a-InZnO (In:Zn = 1:1), In atom (neighbours O at 2.11, 2.12, 2.14, 2.15 and 2.16 Å; nearest metal Zn at 3.19 Å; 2.42 Å from the defect) at interstitial H (charge +1; as a hydroxyl; nearest metals Zn at 2.2 Å, Zn at 2.3 Å, In at 2.4 Å, Zn at 2.8 Å and In at 2.9 Å) by r2SCAN ΔSCF (remark: not checked against measurements; a learned potential made the glass; without the cell's charged background, about 0.2 eV higher per unit of positive charge) → XPS chemical shift ΔEb of the In 3d level relative to its mean in the defect-free film 0.07 eV
coherent epitaxial film of In0.5Al0.5As on the (001) surface of In0.5Ga0.5As, In atom (bonded to 4 As at 2.62 Å; 2.2 Å into the In0.5Ga0.5As from the interface) in a stack by HSE06 ΔSCF (remark: atoms' shifts narrowly missed their lab check; one small model of the interface; the alloy is an ordered stand-in) → In 3d chemical shift from the average binding energy in the bulk-like region of the In0.5Ga0.5As 0.02 eV